First-principles data

crystal, system, theory, remark, number of contacts per unit area between film O and electrode Pt atoms [per nm²], shortest contact distance between film O and electrode Pt atoms [Å], mean contact distance between the film's oxygen and the electrode's platinum atoms [Å], number of contacts per unit area between film Zr and electrode Pt atoms [per nm²], shortest contact distance between film Zr and electrode Pt atoms [Å], mean contact distance between the film's zirconium and the electrode's platinum atoms [Å]
a shorted capacitor of monoclinic (P21/c) Hf0.5Zr0.5O2 (001) between Pt(110) electrodes, "8 cation planes thick, ordered alloy, clamped to the polar phase's lattice, twofold axis a along the polar phase's long axis, fcc Pt strained to fit the film, abrupt single-domain model, at the wider of its two interfaces", r2SCAN+rVV10, not checked against measurements; the electrode is strained by up to 5.7%; an electrode reconstructed, 8.8, 1.99, 2.15, 6.3, 2.78, 3.03